Computed values

1. amorphous InGaZnO4 of low density (5.53 g/cm³), H atom (neighbours Zn at 1.64 Å (which has 4 O), Ga at 1.96 Å (4 O); nearest O at 2.56 and 2.69 Å) at interstitial H (charge -1; as H on metal; nearest metals Zn at 1.6 Å, Ga at 2.0 Å, Zn at 3.0 Å, Zn at 3.1 Å and In at 3.2 Å): LAK on r²SCAN geometries (remark: such values missed their lab check, which had only other elements; a learned potential made the glass; usually not the lowest form at this charge) ²H C_Q 0.071 MHz, asymmetry parameter of the nuclear quadrupole interaction 0.07